Task: estimate the r2SCAN result for amorphous Ru₅₀Ti₅₀ with one Ru atom replaced by Li (site-averaged) (remark: a learned potential made the glass).
Answer: Bader charge of Li 0.81 e, Bader volume of Li 3.0 Å³, magnetic moment of Li 0 μB and distance from Li to its nearest atom 2.51 Å

Q: What does HSE06+D3(BJ)//r2SCAN+rVV10 give for Zn_6 on ML 1T-SnS₂ (unreacted with the surface) (remark: the same calculation in r2SCAN+rVV10 missed its lab check; the flat form isn't level)?
A: The energy of the heaped or upright form less the flat-lying form is 0.19 eV.

Task: estimate the HSE06 result for a vanadium interstitial neighboring a substitutional Au atom in diamond cubic Si (lowest-energy structure taken separately for each charge).
Answer: lowest principal value of the elastic dipole (positive if it expands the crystal) (charge -1, Fermi level at the valence band top) 3.4 eV, middle principal value of the elastic dipole (positive if it expands the crystal) (charge -1, Fermi level at the valence band top) 3.4 eV and highest principal value of the elastic dipole (positive if it expands the crystal) (charge -1, Fermi level at the valence band top) 10.3 eV

Task: estimate the LDA result for polar orthorhombic (Pca21) ZrO₂ (coherent (nucleation-free) switching through Pbcm, oxygen shifting across the cation planes, (011) film, -1% biaxial strain) (remark: the same calculation in r2SCAN+rVV10 missed its lab check; real films switch at far lower fields).
Answer: intrinsic coercive field from the path's steepest slope (forward) 14.7 MV/cm and intrinsic coercive field from the path's steepest slope (backward) 14.7 MV/cm

Task: estimate the HSE06 on r2SCAN geometries result for an H atom (neighbours Ga at 1.58 Å (which has 3 O), In at 2.16 Å (4 O); nearest O at 2.46 and 2.58 Å) at an O vacancy with one H 3.0 Å away (charge 0; as H on metal; the missing O was bonded to 3 Ga; the metals nearest to the vacant site are Ga at 1.6 Å, Ga at 1.8 Å, Ga at 2.2 Å, Ga at 3.5 Å and Ga at 3.5 Å) in In-Ga-O in the amorphous phase (In:Ga at. ratio 1:5) (remark: a learned potential made the glass; this form is never the stable one in HSE06).
Answer: net s spin on the atom (in its PAW sphere) 0.001 electrons

Q: What does r2SCAN give for interstitial vanadium diffusion in rhombohedral perovskite LaAlO₃ (path: the lowest for long-range travel along one line, charge +2) (remark: rough, as the host's stress is far from linear; a rival form or path lies close; the supercell may bias an open shell's anisotropy; not checked against measurements)?
A: The migration barrier at a hydrostatic volume change of -1.5% is 0.979 eV, the migration barrier at a hydrostatic volume change of +1.5% is 0.894 eV and the migration barrier at +2% biaxial strain in the (001) plane is 0.617 eV.

Task: estimate the r2SCAN result for an O atom (bonded to 2 In and 1 Zn; 2.76 Å from the defect) at an O vacancy holding two H (charge +2; as one H on metal and a hydroxyl; the missing O was bonded to 1 In, 1 Ga and 1 Zn; nearest metals Ga at 1.7 Å, In at 2.3 Å, Zn at 2.4 Å, In at 3.3 Å and Zn at 3.4 Å) in amorphous In-Ga-Zn-O (In:Ga:Zn = 2:1:2) (remark: such values missed their lab check; a learned potential made the glass).
Answer: quadrupole coupling C_Q of ¹⁷O 5.25 MHz and field-gradient asymmetry η 0.62

Task: estimate the PBEsol on r2SCAN+rVV10 geometries result for a shorted capacitor of polar (Pca21) Hf0.5Zr0.5O2 (001) between W(111) electrodes (8 cation planes thick, ordered alloy, bcc W strained to fit the film, abrupt single-domain model, polarization counted from cubic fluorite) (remark: not checked against measurements; the electrode is strained by up to 6.7%).
Answer: out-of-plane electric field in the film (negative if it opposes the polarization) 5.0 MV/cm